Simulation summary

Calculations on YScAu4Al2 (R-3m) with DFT-r2SCAN yield an Y 4d projected DOS at the Fermi level (states/eV per Y atom) of 0.68, a Sc 3d projected DOS at the Fermi level (states/eV per Sc atom) of 0.58, an Au 5d projected DOS at the Fermi level (states/eV per Au atom) of 0.085 and an Al 3p projected DOS at the Fermi level (states/eV per Al atom) of 0.39.

Calculations on Y2GeSe (I41/amd) with r²SCAN+rVV10 yield an Y 4d projected DOS at the Fermi level (states/eV per Y atom) of 0.13, a Ge 4s projected DOS at the Fermi level (states/eV per Ge atom) of 0.001, a Ge 4p projected DOS at the Fermi level (states/eV per Ge atom) of 0.17 and a Se 4p projected DOS at the Fermi level (states/eV per Se atom) of 0.036.

With DFT-r2SCAN, we obtain for NbCu2 (P6/mmm) a Nb 4d projected DOS at the Fermi level (states/eV per Nb atom) of 0.53 and a Cu 3d projected DOS at the Fermi level (states/eV per Cu atom) of 0.048.

Calculations on Re3Ge7 (Cmcm) with DFT-r2SCAN yield a Re 5d projected DOS at the Fermi level (states/eV per Re atom) of 0.32, a Ge 4s projected DOS at the Fermi level (states/eV per Ge atom) of 0.020 and a Ge 4p projected DOS at the Fermi level (states/eV per Ge atom) of 0.058.